We ran rev-vdW-DF2 on (AsF5)15(COF4) [Cm] and found that its formation energy is -2.03 eV per atom.
When monoclinic Cu₂HfI₆ [Pc] is calculated with DD-r2SCANH with spin-orbit coupling, the excess of the smallest direct bandgap over the fundamental bandgap at the DD-r2SCANH level is 0.08 eV.
We ran r2SCAN+rVV10 on orthorhombic CsLiZn₁₂Al₂ [Amm2] and found that its crystallographic density Dx is 5.69 g/cm³, its decomposition energy (negative if stable) is 43 meV/atom and its DOS at the Fermi level is 0.22 per eV per atom.
We ran r²SCAN on Hf2Ta3Si4 [Pnma] and found that its average vacancy-set energy is 1.71 eV.